## MgZn3Se4 (space group P-43m), C on Mg's site, an ordered alloy
r2SCAN with HSE06 band edges results
remark: the host's gap may be too narrow
(2+/+) defect level above the top of the valence band: 0.91 eV
(2+/+) defect level below the bottom of the conduction band: 1.73 eV

## fluorine-terminated anatase TiO2(101) with 5.2 terminal and 5.2 bridging F atoms per square nanometre, C atom (bonded to 3 H and O) of intact adsorbed MeOH, surface coverage 0.86 nm⁻²
r2SCAN ΔSCF on r2SCAN+rVV10 geometries results
remark: not checked against measurements
C 1s BE shift referenced to C with 3 H and one O as bonded neighbours in methanol vapour: 0.45 eV
initial-state part of the C 1s shift (relative to C bonded to 3 H and O in gaseous MeOH): 1.94 eV
final-state (screening) part of the C 1s shift (relative to C bonded to 3 H and O in gaseous MeOH): -1.49 eV

## a-In-Zn-O (cation ratio In:Zn = 1:3), Zn atom (neighbours O at 1.86, 1.93, 2.01 and 2.48 Å; nearest metal Zn at 2.79 Å), melt-quench model no. 7, without defects
r2SCAN meta-GGA results
remark: not checked against measurements; a learned potential made the glass
initial-state Zn 1s binding energy relative to the average for zinc in the defect-free film: 0.74 eV

## SiO2-capped Si0.5Ge0.5(001) pseudomorphically strained to silicon, O atom (bonded to 2 Si at 1.60 to 1.63 Å with an angle of 143°; 2.6 Å from the defect's centre; 1.3 Å into the Si0.5Ge0.5 from the interface) at interstitial H (charge +1; 1.8 Å into the Si0.5Ge0.5 from the interface) in a stack
HSE06 ΔSCF results
remark: atoms' shifts narrowly missed their lab check; one small model of the interface; the alloy is an ordered stand-in; includes a wider rearrangement of the stack; includes this model's interface dipole
O 1s XPS peak shift toward higher binding energy from the average position inside the amorphous SiO2 before the defect is introduced: -0.77 eV

## Si on C's site near the interface of SiO2 on 4H-SiC(1-100), 0.7 Å into the 4H-SiC from interface 1, at a site bonded to 4 Si
HISS results
remark: one site in one model; includes a wider rearrangement of the stack; the same calculation in HSE06 missed its lab check
position of the +2/+1 charge transition level relative to the valence-band maximum of 4H-SiC: 0.93 eV

## In-Ga-Zn oxide (amorphous, 4:1:1 metal atomic ratio), O atom (bonded to 3 In; 2.85 Å from the defect) at an O vacancy holding one H (charge -1; as H on metal; the missing O was bonded to 4 In; nearest metals In at 1.6 Å, In at 2.0 Å, In at 2.3 Å, In at 2.7 Å and In at 3.8 Å)
r2SCAN meta-GGA results
remark: such values missed their lab check; a learned potential made the glass; it may ionize in a larger cell; metals trap two of the electrons, and in HSE06 such forms are almost never as stable as charge +1
electric quadrupole coupling constant C_Q of the O-17 nucleus: 4.57 MHz
electric-field-gradient (EFG) asymmetry η: 0.57

## interstitial O atom near the interface of a SiO2 layer on Si(110), interface 2, 1.2 Å deep in Si, 2 bonded Si neighbours when charged 0, 2 when charged -2
TASK results
remark: one site in one model; one charge is only metastable; its rebonding leaves an atom further out short of a bond; a charge may be bound only by the small cell; the same calculation in HSE06 missed its lab check
(0/-1) charge transition level above the Si VBM: 3.82 eV

## hexagonal lanthanum sesquioxide, (Si_La–O_i) defect complex, charge 0, spin 1/2, about C1 symmetry, nucleus: O with 1 Si at 1.65 Å and 3 La at 2.59 to 3.15 Å, part of the defect, 2.2 Å from the atom with the most spin
r2SCAN on HSE06 geometries results
remark: this charge is never the stable one
¹⁷O quadrupole coupling constant: -5.72 MHz
integrated spin magnetization in the atom's Voronoi volume: 0.405 electrons